Computed values

With PBEsol + harmonic transition-state theory on rescaled r2SCAN geometries and vibrations, we obtain for interstitial He diffusion in titanium silicide (TiSi2) (Fddd) (parallel to [001], the direction of most rapid migration, axes a, b, c in order of increasing length) (remark: not checked against measurements; most of the impurity would be trapped at vacancies, so a measured diffusivity would be lower) a log10 diffusivity (m²/s, T = 100 °C) of -9.5, a log10 diffusivity (m²/s, T = 400 °C) of -8.1, a log10 diffusivity (m²/s, T = 800 °C) of -7.5, an activation energy for diffusion from the Arrhenius slope at 400 °C of 0.22 eV and a common logarithm of the diffusion frequency factor D₀ in m²/s at 400 °C of -6.5.